Simulation summary

Task: estimate the r²SCAN result for an O atom (bonded to 2 In and 1 Ga at 1.82 to 2.15 Å) in low-density amorphous InGaZnO₄ (4.75 g/cm³) (pristine, quenched model 2) (remark: such values missed their lab check; a learned potential made the glass).
Answer: ¹⁷O quadrupole coupling C_Q (eQV_zz/h) 4.86 MHz and electric field gradient asymmetry parameter 0.33